First-principles data

| crystal | symmetry | method | intrinsic resistivity at 300 K [μΩ cm] |
|---|---|---|---|
| WAlB | Cmcm | PBEsol | 19.7 |